Relaxed structures from a DFT study of one N atom on free-standing monolayer h-BN with a four-atom hole (one N and its three neighbours) whose 6 rim atoms are replaced by O

They can include metastable forms, forms that only their symmetry keeps from distorting, and reference structures, such as a clean host or a free molecule. Many lattices were held, and may come from another functional. Learned potentials proposed many of the starting structures, and made any amorphous part.

A sheet (33 B, 30 N and 6 O atoms, net moment 1 μB), relaxed in r2SCAN+rVV10:
69
Lattice="14.9898 0 0 -7.4949 12.9816 0 0 0 14" pbc="T T F"
O 7.05 11.317 6.115
N 6.111 10.779 6.854
B 4.9 11.562 7.128
O 4.879 12.924 7.075
B 11.237 0.687 7.329
B 6.233 9.37 7.285
N 11.283 2.132 7.441
N 3.716 10.812 7.433
N 8.739 2.158 7.546
B 10.01 2.862 7.509
B 12.538 2.873 7.506
N 9.989 4.311 7.538
N 12.488 4.32 7.538
B 11.235 5.037 7.54
B 7.491 7.236 7.528
N 4.991 8.657 7.475
N 7.499 8.705 7.468
B 3.735 9.371 7.495
B 2.471 11.536 7.506
N 2.478 12.976 7.465
B 8.726 0.717 7.551
O -1.221 2.244 7.563
O 1.186 2.246 7.649
N 6.213 2.154 7.647
B -0.016 2.911 7.603
B 7.476 2.875 7.593
N -0.012 4.349 7.602
N 4.973 4.307 7.636
N 7.48 4.319 7.582
B 3.731 5.038 7.642
B 6.229 5.04 7.592
B 8.734 5.04 7.56
B -1.261 5.056 7.578
B 1.239 5.057 7.63
N -1.258 6.493 7.596
N 1.244 6.495 7.629
N 3.741 6.486 7.621
N 6.241 6.495 7.552
N 8.732 6.491 7.559
N 11.233 6.482 7.562
B -2.507 7.204 7.593
B -0.007 7.211 7.62
B 2.493 7.21 7.617
B 4.99 7.21 7.563
B 9.985 7.207 7.569
N -2.5 8.642 7.63
N 9.99 8.649 7.615
N -0.005 8.651 7.631
N 2.493 8.652 7.59
B -1.254 9.368 7.642
B 1.241 9.372 7.61
B 8.765 9.417 7.64
N 1.234 10.814 7.6
B -0.013 11.536 7.631
N -0.018 12.978 7.623
B 6.221 0.712 7.664
N 3.667 2.117 7.715
B 2.42 2.87 7.676
B 4.941 2.854 7.668
N 2.478 4.319 7.654
B -3.745 9.357 7.657
N -3.737 10.792 7.715
N -1.254 10.809 7.66
B -2.501 11.524 7.699
N -2.521 12.966 7.718
B 3.691 0.658 7.768
B -4.982 11.503 7.824
O -6.153 10.779 7.886
O -4.957 12.879 7.869

A sheet (33 B, 30 N and 6 O atoms, net moment 1 μB), relaxed in r2SCAN+rVV10:
69
Lattice="14.9898 0 0 -7.4949 12.9816 0 0 0 14" pbc="T T F"
N 7.494 8.765 6.233
N 7.494 0.003 7
B 3.708 0.668 6.999
B 6.239 0.719 6.999
B 8.749 0.719 6.995
B 11.279 0.668 6.988
N 3.685 2.127 6.992
N 11.303 2.127 6.98
O -1.204 2.25 6.965
O 1.201 2.25 6.971
N 6.231 2.165 6.997
N 8.757 2.165 6.991
B -0.001 2.916 6.967
B 2.435 2.875 6.981
B 4.957 2.864 6.994
B 7.494 2.883 6.994
B 10.03 2.864 6.985
B 12.553 2.875 6.971
N -2.49 4.323 6.97
N 2.488 4.323 6.981
N 4.986 4.319 6.993
N 7.494 4.337 6.995
N 10.001 4.319 6.984
N -0.001 4.353 6.965
B 3.737 5.043 6.989
B 11.25 5.043 6.98
B -1.25 5.06 6.969
B 1.248 5.06 6.975
B 6.238 5.055 6.996
B 8.749 5.055 6.992
N -3.743 6.485 6.986
N -1.249 6.495 6.976
N 1.247 6.495 6.981
N 3.74 6.485 6.992
N 6.244 6.516 6.999
N 8.743 6.516 6.997
B -2.495 7.211 6.985
B -0.001 7.214 6.982
B 2.493 7.211 6.99
B 4.978 7.224 6.997
B 10.01 7.223 6.995
B 7.494 7.266 7.001
N -2.492 8.647 6.995
N 2.489 8.647 6.996
N -4.984 8.65 7.002
N -0.001 8.653 6.992
N 4.981 8.651 6.998
B -3.739 9.364 7.001
B -1.247 9.373 6.996
B 1.245 9.373 6.996
B 3.737 9.364 6.998
B 6.236 9.417 6.998
B 8.752 9.417 7.005
O -6.149 10.814 7.008
N -3.725 10.802 7.005
N -1.244 10.815 7.002
N 1.241 10.815 7.001
N 3.723 10.802 6.998
O 6.146 10.815 6.997
B -4.975 11.517 7.006
B -2.489 11.531 7.004
B -0.001 11.539 7.001
B 2.487 11.531 6.998
B 4.973 11.517 6.996
O -4.944 12.896 7.004
O 4.941 12.896 6.991
N -2.504 12.975 7.002
N 2.502 12.975 6.995
N 7.494 8.761 7.767

A sheet (33 B, 30 N and 6 O atoms, net moment 3 μB), relaxed in r2SCAN+rVV10:
69
Lattice="14.9898 0 0 -7.4949 12.9816 0 0 0 14" pbc="T T F"
N 7.495 0.003 6.049
B 3.711 0.672 6.041
B 6.24 0.721 6.043
B 8.749 0.721 6.036
B 11.278 0.672 6.017
N 3.685 2.129 6.034
N 11.305 2.128 6.02
N 6.231 2.162 6.03
N 8.759 2.162 6.024
O -1.202 2.254 6.03
O 1.203 2.254 6.033
B 0.001 2.921 6.038
B 2.437 2.88 6.037
B 4.959 2.864 6.03
B 7.495 2.883 6.023
B 10.03 2.864 6.022
B 12.553 2.879 6.029
N -2.491 4.326 6.037
N 2.49 4.327 6.043
N 4.988 4.317 6.027
N 7.495 4.328 6.018
N 10.002 4.316 6.023
N 0 4.357 6.048
B 3.743 5.045 6.038
B 11.246 5.045 6.034
B 6.243 5.051 6.022
B 8.746 5.051 6.02
N 3.749 6.491 6.043
N 6.251 6.505 6.021
N 8.739 6.505 6.023
N 11.24 6.49 6.044
B 4.998 7.218 6.032
B 9.991 7.219 6.036
B 7.495 7.256 6.02
N -4.994 8.663 6.042
N 4.993 8.662 6.031
N 7.495 8.728 6.018
B 3.736 9.368 6.045
B 6.22 9.432 6.014
B 8.769 9.433 6.03
O -6.145 10.815 6.032
N 3.722 10.804 6.039
O 6.144 10.814 5.993
B -4.967 11.523 6.043
B 2.485 11.534 6.048
B 4.965 11.522 6.01
O -4.943 12.897 6.037
O 4.942 12.896 5.997
N 2.503 12.976 6.034
B -1.251 5.063 6.05
B 1.251 5.063 6.052
N -1.251 6.499 6.063
N 1.25 6.499 6.064
B -2.5 7.212 6.059
B 0 7.216 6.069
B 2.499 7.212 6.058
N -2.493 8.65 6.068
N 0 8.655 6.077
N 2.492 8.65 6.063
B -3.737 9.368 6.058
B -1.247 9.375 6.074
B 1.246 9.375 6.071
N -3.723 10.805 6.061
N -1.242 10.816 6.072
N 1.242 10.816 6.067
B -2.486 11.535 6.062
B 0 11.542 6.064
N -2.504 12.977 6.05
N 7.422 12.921 8.007
